Simulation summary

rMS-RPBEl run on TiZrGe (P4/nmm, #129) finished: electronic density of states near the Fermi level (within about 0.4 eV) = 0.809 states/eV per atom
PET-OMat-S (machine-learned potential) run on RuFeV2Ta4 (P4/mmm, #123), (1+1) SL finished: isotropic shear modulus μ (Hill approximation) = 78.55 GPa, Young's modulus E in the Hill approximation = 209.3 GPa, second-order elastic constant C11 = 308.8 GPa, second-order elastic constant C12 = 162.0 GPa, second-order elastic constant C13 = 149.2 GPa, second-order elastic constant C33 = 332.2 GPa
PBEsol run on In2CaSrBaSb4 (P21/m, #11), (2+2) SL finished: electronic density of states near the Fermi level (within about 0.4 eV) = 0.268 states/eV per atom
mBEEF run on Co4Mn2SiGe (P4/mmm, #123), (1+1) SL finished: magnetic moment per atom = 1.25 Bohr magnetons per atom
HISS+SOC run on NiPtO4 (P-3m1), 1 + 1 superlattice finished: CBM effective mass = 1.31 m0
MS0 run on KTO (Pm-3m, #221) finished: CBM effective mass = 0.41 m0 [experiment: electron mass = 0.69 m_e (perovskite)]
PBEsol run on Cr2NbTaC2 (P3m1, #156) finished: heat of formation = -0.30 eV per atom
PBEsol run on A15 Mo3Si (Pm-3n) (remark: doubtful: the k-mesh, or the interpolation on it, may be too coarse) finished: electronic density of states near the Fermi level (within about 0.4 eV) = 0.487 states/eV per atom
PET-OMat-S (machine-learned potential) run on PbIn2ZnSr (I4mm, #107) finished: atomic volume = 28.7 Å³/atom
HSE12 run on LaFI2, two-dimensional (2D) nanosheet, bilayer, parallel stacking, I over La finished: ionization potential = 7.37 eV
BEEF-vdW run on TiZrLa2SiGe (P222, #16), (2+2) SL finished: computed energy gap = 0.00 eV
MACE-MPA-0 (machine-learned potential) run on Au2Ce2SiGe (P3m1, #156), (1+1) SL finished: bulk modulus B0 = 73 GPa